Computed values

1. NiSeO2 in Pm: r2SCAN+U (remark: metallic, and in good metals electrons carry most of the heat) bulk over shear modulus 1.96, longitudinal sound speed 4.15 km/s, transverse sound speed 2.29 km/s, mean sound speed 2.55 km/s, Debye temperature 320 K, minimum lattice thermal conductivity 0.86 W/(m K)
2. C7H8CuIN2O2 in P-1: r2SCAN+rVV10 bulk over shear modulus 2.23, longitudinal sound speed 3.28 km/s, transverse sound speed 1.74 km/s, mean sound speed 1.94 km/s, Debye temperature 263 K, minimum lattice thermal conductivity 0.78 W/(m K)
3. Ba2PtAu in P2_1/m: r²SCAN (remark: metallic, and in good metals electrons carry most of the heat) bulk over shear modulus 2.51, longitudinal sound speed 2.66 km/s, transverse sound speed 1.35 km/s, mean sound speed 1.52 km/s, Debye temperature 143 K, minimum lattice thermal conductivity 0.30 W/(m K)
4. Cu3Au4Al2 in C2/m: r²SCAN (remark: metallic, and in good metals electrons carry most of the heat) bulk over shear modulus 5.14, longitudinal sound speed 3.87 km/s, transverse sound speed 1.52 km/s, mean sound speed 1.72 km/s, Debye temperature 209 K, minimum lattice thermal conductivity 0.64 W/(m K)
5. Mg2Ir2Si in Immm: r²SCAN (remark: metallic, and in good metals electrons carry most of the heat) bulk over shear modulus 2.34, longitudinal sound speed 4.84 km/s, transverse sound speed 2.52 km/s, mean sound speed 2.82 km/s, Debye temperature 330 K, minimum lattice thermal conductivity 0.85 W/(m K)
6. ScRu3Ga2 in Cmmm: r²SCAN (remark: metallic, and in good metals electrons carry most of the heat) bulk over shear modulus 2.17, longitudinal sound speed 5.69 km/s, transverse sound speed 3.04 km/s, mean sound speed 3.40 km/s, Debye temperature 415 K, minimum lattice thermal conductivity 1.1 W/(m K)
7. LuOs2Al10 in Cmcm: r²SCAN (remark: metallic, and in good metals electrons carry most of the heat) bulk over shear modulus 1.67, longitudinal sound speed 6.00 km/s, transverse sound speed 3.46 km/s, mean sound speed 3.84 km/s, Debye temperature 454 K, minimum lattice thermal conductivity 1.1 W/(m K)
8. ScMg2Ni9 in R-3m: r²SCAN (remark: metallic, and in good metals electrons carry most of the heat) bulk over shear modulus 2.09, longitudinal sound speed 6.11 km/s, transverse sound speed 3.30 km/s, mean sound speed 3.69 km/s, Debye temperature 471 K, minimum lattice thermal conductivity 1.3 W/(m K)
9. BaAuSb3 in P2_1/m: r2SCAN+rVV10 (remark: metallic, and in good metals electrons carry most of the heat) bulk over shear modulus 2.81, longitudinal sound speed 3.10 km/s, transverse sound speed 1.52 km/s, mean sound speed 1.71 km/s, Debye temperature 165 K, minimum lattice thermal conductivity 0.36 W/(m K)
10. Hf2CuZn in Fm-3m: r²SCAN (remark: metallic, and in good metals electrons carry most of the heat) bulk over shear modulus 2.87, longitudinal sound speed 4.05 km/s, transverse sound speed 1.97 km/s, mean sound speed 2.22 km/s, Debye temperature 255 K, minimum lattice thermal conductivity 0.67 W/(m K)
11. RuRhZnSn in F-43m: r²SCAN (remark: metallic, and in good metals electrons carry most of the heat) bulk over shear modulus 2.13, longitudinal sound speed 5.48 km/s, transverse sound speed 2.94 km/s, mean sound speed 3.29 km/s, Debye temperature 398 K, minimum lattice thermal conductivity 1.0 W/(m K)
12. C23H28NO3P in P1: r2SCAN+rVV10 bulk over shear modulus 2.47, longitudinal sound speed 3.73 km/s, transverse sound speed 1.91 km/s, mean sound speed 2.14 km/s, Debye temperature 307 K, minimum lattice thermal conductivity 0.97 W/(m K)
13. Sr2AuIn7 in P4mm: r²SCAN (remark: metallic, and in good metals electrons carry most of the heat) bulk over shear modulus 2.71, longitudinal sound speed 3.19 km/s, transverse sound speed 1.59 km/s, mean sound speed 1.78 km/s, Debye temperature 175 K, minimum lattice thermal conductivity 0.39 W/(m K)
14. Ca8In2Bi in C2/m: r²SCAN (remark: metallic, and in good metals electrons carry most of the heat) bulk over shear modulus 1.81, longitudinal sound speed 3.59 km/s, transverse sound speed 2.02 km/s, mean sound speed 2.25 km/s, Debye temperature 207 K, minimum lattice thermal conductivity 0.40 W/(m K)
15. Ru2TaSi in I4/mmm: r²SCAN (remark: metallic, and in good metals electrons carry most of the heat) bulk over shear modulus 2.97, longitudinal sound speed 5.76 km/s, transverse sound speed 2.78 km/s, mean sound speed 3.12 km/s, Debye temperature 384 K, minimum lattice thermal conductivity 1.1 W/(m K)
16. VPt3Zn2 in P4/mmm: r²SCAN (remark: metallic, and in good metals electrons carry most of the heat) bulk over shear modulus 2.35, longitudinal sound speed 4.60 km/s, transverse sound speed 2.40 km/s, mean sound speed 2.68 km/s, Debye temperature 329 K, minimum lattice thermal conductivity 0.89 W/(m K)
17. Y3Rh9In3Si2 in P-62m: r²SCAN (remark: metallic, and in good metals electrons carry most of the heat) bulk over shear modulus 2.52, longitudinal sound speed 5.12 km/s, transverse sound speed 2.61 km/s, mean sound speed 2.92 km/s, Debye temperature 339 K, minimum lattice thermal conductivity 0.87 W/(m K)
18. SmMn4Co8 in I4/mmm: r²SCAN (remark: metallic, and in good metals electrons carry most of the heat) bulk over shear modulus 2.03, longitudinal sound speed 5.09 km/s, transverse sound speed 2.77 km/s, mean sound speed 3.09 km/s, Debye temperature 389 K, minimum lattice thermal conductivity 1.1 W/(m K)
19. GeVS2 in P63/mmc: r²SCAN (remark: metallic, and in good metals electrons carry most of the heat) bulk over shear modulus 1.92, longitudinal sound speed 5.61 km/s, transverse sound speed 3.11 km/s, mean sound speed 3.46 km/s, Debye temperature 397 K, minimum lattice thermal conductivity 0.98 W/(m K)
20. ScMgFe4 in F-43m: r²SCAN (remark: metallic, and in good metals electrons carry most of the heat) bulk over shear modulus 1.76, longitudinal sound speed 5.78 km/s, transverse sound speed 3.29 km/s, mean sound speed 3.66 km/s, Debye temperature 445 K, minimum lattice thermal conductivity 1.1 W/(m K)
21. CaLaCu4Si2 in P-6m2: r²SCAN (remark: metallic, and in good metals electrons carry most of the heat) bulk over shear modulus 1.92, longitudinal sound speed 4.90 km/s, transverse sound speed 2.72 km/s, mean sound speed 3.03 km/s, Debye temperature 342 K, minimum lattice thermal conductivity 0.83 W/(m K)
22. NaBa3Y3Si6O20 in Ama2: r²SCAN bulk over shear modulus 1.95, longitudinal sound speed 6.24 km/s, transverse sound speed 3.45 km/s, mean sound speed 3.84 km/s, Debye temperature 469 K, minimum lattice thermal conductivity 1.2 W/(m K)
23. Y3BC3 in Cmcm: r²SCAN (remark: metallic, and in good metals electrons carry most of the heat) bulk over shear modulus 2.22, longitudinal sound speed 6.30 km/s, transverse sound speed 3.34 km/s, mean sound speed 3.74 km/s, Debye temperature 449 K, minimum lattice thermal conductivity 1.2 W/(m K)
24. Ti3VFe4 in P4/mmm: r²SCAN (remark: metallic, and in good metals electrons carry most of the heat) bulk over shear modulus 1.47, longitudinal sound speed 5.65 km/s, transverse sound speed 3.38 km/s, mean sound speed 3.74 km/s, Debye temperature 469 K, minimum lattice thermal conductivity 1.2 W/(m K)
25. MgAl3Ge3 in R-3: r²SCAN (remark: metallic, and in good metals electrons carry most of the heat) bulk over shear modulus 1.99, longitudinal sound speed 4.94 km/s, transverse sound speed 2.71 km/s, mean sound speed 3.02 km/s, Debye temperature 327 K, minimum lattice thermal conductivity 0.76 W/(m K)
26. Ca4YSe5 in I4/m: r2SCAN+rVV10 (remark: metallic, and in good metals electrons carry most of the heat) bulk over shear modulus 1.49, longitudinal sound speed 5.17 km/s, transverse sound speed 3.08 km/s, mean sound speed 3.41 km/s, Debye temperature 347 K, minimum lattice thermal conductivity 0.74 W/(m K)
27. ordered Zr0.75Ti0.25Al2 in R3m: r²SCAN (remark: metallic, and in good metals electrons carry most of the heat) bulk over shear modulus 1.17, longitudinal sound speed 7.75 km/s, transverse sound speed 4.89 km/s, mean sound speed 5.39 km/s, Debye temperature 621 K, minimum lattice thermal conductivity 1.5 W/(m K)
28. Cr3Pd12Zn in P4/mmm: r²SCAN (remark: metallic, and in good metals electrons carry most of the heat) bulk over shear modulus 3.07, longitudinal sound speed 4.79 km/s, transverse sound speed 2.28 km/s, mean sound speed 2.57 km/s, Debye temperature 312 K, minimum lattice thermal conductivity 0.87 W/(m K)
29. ErAG garnet: r²SCAN bulk over shear modulus 1.66, longitudinal sound speed 7.35 km/s, transverse sound speed 4.25 km/s, mean sound speed 4.72 km/s, Debye temperature 639 K, minimum lattice thermal conductivity 1.8 W/(m K) [expt.: Debye temperature = 630 K]
30. CaO2 (calcium dioxide) in Pna2_1: r²SCAN bulk over shear modulus 1.99, longitudinal sound speed 7.24 km/s, transverse sound speed 3.97 km/s, mean sound speed 4.43 km/s, Debye temperature 570 K, minimum lattice thermal conductivity 1.6 W/(m K)
31. Mg12RuZn6 in R-3: r²SCAN (remark: metallic, and in good metals electrons carry most of the heat) bulk over shear modulus 2.04, longitudinal sound speed 4.91 km/s, transverse sound speed 2.67 km/s, mean sound speed 2.98 km/s, Debye temperature 334 K, minimum lattice thermal conductivity 0.81 W/(m K)
32. K2CrCl5·H2O in Pnma: r2SCAN+U bulk over shear modulus 2.02, longitudinal sound speed 3.46 km/s, transverse sound speed 1.89 km/s, mean sound speed 2.11 km/s, Debye temperature 227 K, minimum lattice thermal conductivity 0.53 W/(m K)